Simulation summary

orthorhombic NiHo2BaO5 in Immm; DFT-r2SCAN; formation energy per atom: -3.10 eV per atom
orthorhombic InP8N14 in Pmm2; DFT-HSE06; formation energy per atom: -0.40 eV per atom
tetragonal InCuGe2N4 in I-4; r²SCAN+rVV10; formation energy per atom: -0.13 eV per atom
BaTi6O13 in P-1; DFT-r2SCAN; formation energy per atom: -3.36 eV per atom
hexagonal Cu3As in P63cm; DFT-r2SCAN; formation energy per atom: 0.07 eV per atom [lab value: Cu3As (phase not stated): formation enthalpy = -2.8 kcal/mol (298 K)]
trigonal MnLiNaTe2 in P3m1; r²SCAN+rVV10; formation energy per atom: -0.94 eV per atom
ScAlRhTa3O6F12 in P3; r²SCAN+rVV10; formation energy per atom: -3.30 eV per atom
stannite ZnCu2GeS4 in I-42m; DFT-HSE06; formation energy per atom: -0.58 eV per atom
SrPbLa2Ni2Ru2O12 in P1; DFT-r2SCAN; formation energy per atom: -2.09 eV per atom
Sb2Se5 in P21; r²SCAN+rVV10; formation energy per atom: -0.15 eV per atom
orthorhombic Ga4Zn2Ba3 in Cmmm; DFT-r2SCAN; formation energy per atom: -0.43 eV per atom
tetragonal Be2ZnMgTe4 in I-4; DFT-r2SCAN; formation energy per atom: -0.61 eV per atom
CsGeH3 in R3m; r²SCAN+rVV10; formation energy per atom: -0.21 eV per atom
Mg2Ti6Zn in I4/mmm; r²SCAN+rVV10; formation energy per atom: -0.03 eV per atom
tetragonal SnGa2CdSb4 in I-4; r²SCAN+rVV10; formation energy per atom: -0.12 eV per atom
hexagonal Mg6B2N in P-6m2; DFT-r2SCAN; formation energy per atom: -0.28 eV per atom